{"compound": "clean amorphous InGaZnO4", "system": "N atom (bonded to 3 C and In) of intact adsorbed (3-dimethylaminopropyl)dimethylindium, surface coverage 0.86 nm⁻²", "method": "PBEsol ΔSCF on r²SCAN+rVV10 geometries", "remark": "not checked against measurements; one small patch, and a learned potential made the glass; partly dissociated, with a bond stretched by over 18%; at best metastable, as a reacted form is lower", "core-level N 1s binding-energy shift (relative to N bonded to 3 C and In in gaseous InMe2(dmp)) [eV]": 1.08}
{"compound": "amorphous SiO2 surface with an OH density of 4.1 nm⁻²", "system": "reaction C2H3O2* + NH3 → AcOH + NH2* at a full inhibitor layer of acetic acid (bound by AcOH + OH* → C2H3O2* + H2O; 3.4 per nm²), 1.45 nm² slab cell, gas phase at 10 Pa", "method": "transition-state theory on rev-vdW-DF2//r²SCAN+rVV10", "remark": "r2SCAN+rVV10 missed its lab check on layers' densities and losses; a higher saddle may lie on the way; one patch of a glass that a learned potential made; the slab has a lower form", "Arrhenius activation energy of the reaction from the adsorbed state (250 °C) [eV]": 0.72, "log10 of the rate constant of the reaction from the adsorbed state in s⁻¹ (250 °C)": 4.1, "log10 of the reverse rate constant in s⁻¹ (250 °C)": 8.1, "log10 of the reaction probability per collision (250 °C)": -7.6}